compound & symmetry & case & theory & computed bandgap [eV] \\
\hline
Ti2RhC & R-3m & (11-20) surface, 4.4 Å film & HSE12 & 0.00 \\
CdAlSbS(11-20) slab & R3m, no. 160 & 8.5-Å-thick slab & HISS & 2.40 \\
Ti$_5$Ru$_4$Cu(101) slab & P4/m, no. 83 & 11.1-Å-thick slab & DFT (PBEsol) & 0.00 \\
Ba$_3$RhC$_3$N$_3$ & P6$_3$/m, no. 176 & - & optPBE-vdW & 0.33 \\
Y3PdAg2 & P-3m1 & (11-20) surface, 10.0 Å film & DFT (PBEsol) & 0.00 \\
La$_2$Ir(10-10) slab & P-3m1, no. 164 & 10.9-Å-thick slab & DFT (r2SCAN) & 0.00 \\
CsRbKCdF$_5$ & Imm2, no. 44 & - & DD-r²SCANH & 9.42 \\
Mg6InGa5 & C2/m & (010) surface, 6.4 Å film & hybrid DFT (HSE06) & 0.00 \\